First-principles data

At the PBEsol on r²SCAN+rVV10 geometries level, a free-standing (-111) slab of monoclinic (P21/c) Hf0.5Zr0.5O2 with 6 cation layers (Hf and Zr in alternate planes, bare, doped with 2 Nd for Hf and 1 O vacancy per 44 Å² cell, dopants in the second cation layer) (remark: the same calculation in r2SCAN+rVV10 missed its lab check; includes a move of the O vacancy to the surface) shows a Nd segregation energy relative to the central layer of the film, negative for favorable segregation of -0.447 eV per Nd.